compound	symmetry	case	method	remark	result
MoSrF6	I4/m	-	MACE-MPA-0 (machine-learned potential)	doubtful	lowest optical phonon at the zone centre (negative if imaginary) 24.15 cm⁻¹
Sr2LiNa3O4	Cm	biaxially strained by +1% in the (100) plane	DFT-PBEsol	-	volume 14.6 Å³/atom
SnAg5	R32	biaxially strained by +2.4% in the (10-10) plane	MVS	-	density of states within about 0.2 eV of the Fermi level 0.261 states/eV per atom
NdNaSe2	R-3m	-	DFT-PBEsol	doubtful	calculated band gap 0.00 eV
Al2GaCuLa	Imm2	fixed LaPdGaAl2 cell	DFT-HSE06	-	density of states within about 0.2 eV of the Fermi level 0.251 states/eV per atom
Ru2AlSi	Fm-3m	+0.5% uniaxial strain along [110]	DFT-PBEsol	-	volume 12.6 Å³/atom
Ga3AlSb4	Cm	-	DFT-HSE06	-	calculated band gap 0.53 eV
CdK2Rb2Sb2	R-3m	-	DFT-r2SCAN	-	volume 47.3 Å³/atom
Fr2RbH3	I4/mmm	-2% biaxial strain in the (100) plane	SG4	-	lowest optical phonon at the zone centre (negative if imaginary) 23.16 cm⁻¹
AgAuIn2	P-3m1	on the lattice of PdAuIn2	WC	-	density of states within about 0.2 eV of the Fermi level 0.401 states/eV per atom; mean Fermi velocity 10.57 10⁵ m/s
Pb2CdAs2	R-3m	-	DFT (LDA)	-	volume 24.9 Å³/atom
CrBa2SbO6	Fm-3m	-	N12	-	magnetic moment 0.30 μB/atom